Computed values

r2SCAN run on F-doped Σ5 (210)[001] symmetric tilt grain boundary of bcc Mo, solute concentration at the boundary of 1 atom/0.89 nm² (remark: this method missed its lab check) finished: segregation energy from a substitutional site in bulk Mo (negative if bound) (most stable site) = -2.69 eV